DFT results

rev-vdW-DF2 run on Cl/WSi₂(112) (tetragonal, Si termination, I precoverage 4.8 nm⁻²), 1.24 nm² cell (remark: the surface itself rearranges; the layer rearranges into a higher form than its reference, and a lower one may exist) finished: nearest-neighbour Cl_ads–Si_surf distance = 2.09 Å